At the r2SCAN level, rhombohedral ErNaSe2 [R-3m] shows a K/μ of 1.48, a longitudinal speed of sound of 3.79 km s⁻¹, a shear wave velocity of 2.26 km s⁻¹, an average acoustic velocity of 2.50 km s⁻¹, a T_D of 255 K and a minimum lattice contribution to the thermal conductivity of 0.54 W m⁻¹ K⁻¹.

At the r2SCAN level, monoclinic NpCrOS2 [C2/m] shows a K/μ of 1.76, a longitudinal speed of sound of 5.15 km s⁻¹, a shear wave velocity of 2.93 km s⁻¹, an average acoustic velocity of 3.26 km s⁻¹, a T_D of 380 K and a minimum lattice contribution to the thermal conductivity of 0.94 W m⁻¹ K⁻¹.

According to r2SCAN, Zr2Ni6Ge [P-3m1] (remark: metallic, and in good metals electrons carry most of the heat) has a K/μ of 4.78, a longitudinal speed of sound of 5.31 km s⁻¹, a shear wave velocity of 2.15 km s⁻¹, an average acoustic velocity of 2.43 km s⁻¹, a T_D of 306 K and a minimum lattice contribution to the thermal conductivity of 0.95 W m⁻¹ K⁻¹.

According to r2SCAN, tetragonal Ru3NbSi2 [P4/mmm] (remark: metallic, and in good metals electrons carry most of the heat) has a K/μ of 2.66, a longitudinal speed of sound of 6.58 km s⁻¹, a shear wave velocity of 3.29 km s⁻¹, an average acoustic velocity of 3.69 km s⁻¹, a T_D of 463 K and a minimum lattice contribution to the thermal conductivity of 1.3 W m⁻¹ K⁻¹.

At the r2SCAN level, Y2MgSe3 [I4/mmm] (remark: metallic, and in good metals electrons carry most of the heat) shows a K/μ of 1.64, a longitudinal speed of sound of 5.13 km s⁻¹, a shear wave velocity of 2.97 km s⁻¹, an average acoustic velocity of 3.30 km s⁻¹, a T_D of 345 K and a minimum lattice contribution to the thermal conductivity of 0.76 W m⁻¹ K⁻¹.

At the r2SCAN level, tetragonal Co4TaTi5 [P4/mmm] (remark: metallic, and in good metals electrons carry most of the heat) shows a K/μ of 2.01, a longitudinal speed of sound of 5.86 km s⁻¹, a shear wave velocity of 3.20 km s⁻¹, an average acoustic velocity of 3.57 km s⁻¹, a T_D of 439 K and a minimum lattice contribution to the thermal conductivity of 1.2 W m⁻¹ K⁻¹.

At the r2SCAN level, La2Cu [I4/mmm] (remark: metallic, and in good metals electrons carry most of the heat) shows a K/μ of 1.98, a longitudinal speed of sound of 3.22 km s⁻¹, a shear wave velocity of 1.77 km s⁻¹, an average acoustic velocity of 1.97 km s⁻¹, a T_D of 191 K and a minimum lattice contribution to the thermal conductivity of 0.40 W m⁻¹ K⁻¹.

According to r²SCAN+rVV10, triclinic C8H10Br3Cu2NO2 [P-1] has a K/μ of 3.12, a longitudinal speed of sound of 2.95 km s⁻¹, a shear wave velocity of 1.40 km s⁻¹, an average acoustic velocity of 1.57 km s⁻¹, a T_D of 204 K and a minimum lattice contribution to the thermal conductivity of 0.61 W m⁻¹ K⁻¹.

At the r2SCAN level, CaRh4Sn6 [I-42m] (remark: metallic, and in good metals electrons carry most of the heat) shows a K/μ of 1.93, a longitudinal speed of sound of 4.83 km s⁻¹, a shear wave velocity of 2.67 km s⁻¹, an average acoustic velocity of 2.98 km s⁻¹, a T_D of 320 K and a minimum lattice contribution to the thermal conductivity of 0.74 W m⁻¹ K⁻¹.

At the r2SCAN level, tetragonal EuHCl [P4/nmm] shows a K/μ of 1.59, a longitudinal speed of sound of 3.86 km s⁻¹, a shear wave velocity of 2.26 km s⁻¹, an average acoustic velocity of 2.50 km s⁻¹, a T_D of 281 K and a minimum lattice contribution to the thermal conductivity of 0.66 W m⁻¹ K⁻¹.

According to r²SCAN+rVV10, tetragonal La2CaSb2 [P4/mbm] (remark: metallic, and in good metals electrons carry most of the heat) has a K/μ of 1.53, a longitudinal speed of sound of 4.19 km s⁻¹, a shear wave velocity of 2.48 km s⁻¹, an average acoustic velocity of 2.74 km s⁻¹, a T_D of 257 K and a minimum lattice contribution to the thermal conductivity of 0.50 W m⁻¹ K⁻¹.

At the r2SCAN level, rhombohedral Zn3Ca4Ge [R-3m] (remark: metallic, and in good metals electrons carry most of the heat) shows a K/μ of 1.70, a longitudinal speed of sound of 4.40 km s⁻¹, a shear wave velocity of 2.53 km s⁻¹, an average acoustic velocity of 2.81 km s⁻¹, a T_D of 289 K and a minimum lattice contribution to the thermal conductivity of 0.63 W m⁻¹ K⁻¹.